Simulation summary

formula; symmetry; system; method; remark; result
SrCaCl4; P4/nmm; 2 + 2 superlattice; r2SCAN meta-GGA; -; formation energy from the elements -2.76 eV/atom
Al4Hg3InZn4; I4mm, #107; -; r2SCAN meta-GGA; -; formation energy from the elements 0.09 eV/atom
Na2PtBr6; R-3; -; PET-MAD-S 1.6+D3(BJ) (machine-learned potential); -; volume 27.2 Å3/atom
MgBaS2O8; R-3, #148; -1.2% biaxial strain in the (10-10) plane; r2SCAN meta-GGA; without LO-TO splitting; highest-frequency Γ mode without LO–TO splitting 1172 cm-1
Mg2SSe; R-3m, #166; +1% biaxial strain in the (0001) plane, other dimensions held; r2SCAN meta-GGA; -; calculated direct gap Eg,dir 3.368 eV
Pd3NiIr4Si4; I-42m, #121; -; DFT (PBEsol); -; "mass per unit volume 12.82 g cm⁻³; mean nearest-neighbour (NN) spacing 2.350 Å; a-axis length 5.118 Å; cell length c 12.45 Å; avg. 1NN shell distance (Ir site) 2.305 Å"
Sn2CdI6; C2/m, #12; -; r²SCAN+rVV10; -; formation energy from the elements -0.85 eV/atom
ScRh2Pt; P4/mmm; -; DFT (PBEsol); -; "lowest optical-branch frequency at the BZ center (negative for an imaginary mode) 152.1 cm-1; e-ph resistivity at 300 K (I ∥ ab) 12.24 micro-ohm cm; ρc (phonon-limited, 300 K) 10.86 micro-ohm cm; e-ph coupling constant 0.348; 300 K electron mean free path 6.865 nm"